DFT results

PBEsol gives Ge at the C position (Ge_C) (next to 1 Ti and 3 W) in WTiSiC₃ (P3m1, trigonal) (1 out of 12) a substitutional energy of 1.34 eV.